Computed values

crystal, space group, system, method, remark, surface energy γ [J m⁻²], measured
ScMnNi2P2, Pmc21, "(010) surface, 20.6 Å film", PBEsol, -, 1.9, -
Zr2Co2PSb, R3m, "(11-20) surface, 8.3 Å film", SevenNet-l3i5 (machine-learned potential), -, 1.5, -
AlB2N3, "Cc, no. 9", "(0 1 0) facet, 8.0 Å film", CHGNet 0.3.0 (machine-learned potential), -, 1.2, -
NiCoSi4, "P4/mmm, no. 123", "(1 0 1) facet, 6.2 Å film", LDA, doubtful: it includes the strain energy of another functional's geometry, 1.7, -
Al2CO, "P-6m2, no. 187", "(11-20) facet, 3.5 Å film", PBE, doubtful: it includes the strain energy of another functional's geometry, 1.1, -
AlGa2As3, "P3m1, no. 156", "(11-20) facet, 10.0 Å film", WC, doubtful: it includes the strain energy of another functional's geometry, 0.8, -
greenockite (CdS), -, "(10-10) facet, 10.9 Å film", PET-MAD-S 1.6 (machine-learned potential), -, 0.4, -
HfTiN, Pmn21, "(100) surface, 7.8 Å film", PBEsol, -, 2.7, -
NiLaBN, "P4/nmm, no. 129", "(1 0 0) facet, 5.6 Å film", SevenNet-l3i5 (machine-learned potential), -, 1.3, -
InLiTe2, "P3m1, no. 156", "(11-20) facet, 4.6 Å film", PET-OMat-S+D3(BJ) (machine-learned potential), -, 0.3, -
α-Ti3O5, -, "(0 0 1) facet, 4.9 Å film", r²SCAN, doubtful: it includes the strain energy of another functional's geometry, 1.0, -
MoW2Si6, "C222, no. 21", "(0 0 1) facet, 19.9 Å film", SevenNet-l3i5 (machine-learned potential), -, 1.4, -
Ni2GeSi, "Pmc21, no. 26", "(0 1 0) facet, 11.5 Å film", LDA, doubtful: it includes the strain energy of another functional's geometry, 2.3, -
Ga5P4As, "Cm, no. 8", "(0 1 0) facet, 5.8 Å film", SevenNet-l3i5 (machine-learned potential), -, 0.7, -
NiRuGeSi, "Pmn21, no. 31", "(0 1 0) facet, 16.5 Å film", r²SCAN, -, 2.4, -
SnPbOF2, "Pmmn, no. 59", "(1 0 0) facet, 11.9 Å film", PBE+D3, doubtful: it includes the strain energy of another functional's geometry, 0.4, -
HfTiCN, "R3m, no. 160", "(11-20) facet, 4.7 Å film", PBE, -, 3.2, -
RuTiO4, "P-421m, no. 113", "(1 0 0) facet, 4.6 Å film", r²SCAN, -, 1.5, -
Zr2Ti3N5, C2/m, "(001) surface, 4.9 Å film", PBEsol, -, 2.2, -
SnAg3P7, "P21/m, no. 11", "(0 1 0) facet, 16.5 Å film", PBEsol, -, 1.0, -
SrCdSi3, I4mm, "(100) surface, 4.6 Å film", PBEsol, -, 0.7, -
pyrite-type PtSb2, -, "(0 0 1) facet, 9.8 Å film", LDA, doubtful: it includes the strain energy of another functional's geometry, 0.9, -
Ba2S3, "I41md, no. 109", "(1 1 0) facet, 6.5 Å film", PBE, -, 0.4, -
TiO2-II, -, "(1 0 0) facet, 4.6 Å film", PBE, -, 1.0, "TiO2 (rutile, P42/mnm): mean surface energy = 2.2 J/m² (surface enthalpy)"
2H-AlCuO2, -, "(11-20) facet, 7.1 Å film", WC, doubtful: it includes the strain energy of another functional's geometry, 1.8, -
AuCd-type IrMo, -, "(1 1 0) facet, 8.2 Å film", PBE, -, 3.1, -
RuY3, "Pnma, no. 62", "(0 1 0) facet, 4.5 Å film", PW91, doubtful: it includes the strain energy of another functional's geometry, 1.0, -
MoP, "P-6m2, no. 187", "(11-20) facet, 6.5 Å film", PBE, -, 2.3, -
Al4Sr, "I4/mmm, no. 139", "(1 0 0) facet, 4.5 Å film", PBE, -, 0.8, -
Sr2TiSnO6, I4/m, "(100) surface, 5.6 Å film", PBE, doubtful: it includes the strain energy of another functional's geometry, 0.8, -
TiSiC2, "P63mc, no. 186", "(10-10) facet, 5.5 Å film", PBE, -, 1.7, -
CoFe2, "Fmmm, no. 69", "(0 1 0) facet, 7.9 Å film", AM05, doubtful: it includes the strain energy of another functional's geometry, 3.0, -